DFT results

When a free-standing (001) film of 6 cation layers cut from polar orthorhombic (Pca21) Hf0.5Zr0.5O2 (polar axis c, Hf and Zr in alternate planes, at -3% biaxial strain, with 1 × (OH⁻ added on the positive face and H⁺ added on the negative face) per 25 Å² cell) is calculated with HSE06 on r2SCAN+rVV10 geometries (remark: not checked against measurements; rough, as the bare film leaves this phase), the reaction energy relative to the bare film per pair of charges added to the surfaces, with uptake of H2O (negative if favorable) is 0.207 eV.
When a free-standing (011) film of 8 cation layers cut from polar orthorhombic (Pca21) ZrO2 (polar axis c, with 3 × (O added as a peroxide) on each face per 38 Å² cell) is calculated with r2SCAN+rVV10 (remark: not checked against measurements; includes the effect of the field from its faces' net charge; the bare film is only metastable), the reaction energy per O added to the bare film as a peroxide from O2 (negative if favourable) is 0.349 eV.
We ran one-shot HSE06 on r2SCAN+rVV10 orbitals and geometries on a freestanding (010)-oriented HfO2 thin film 6 cation layers thick, cut from the ferroelectric orthorhombic Pca2_1 phase (polar axis ∥ c, double-sided NH3 adsorption at 2 per 26 Å² per face) (remark: not checked against measurements; the bare film is only metastable) and found that its average adsorption energy E_ads per NH3 molecule, referenced to the clean slab (negative if favourable) is -1.080 eV.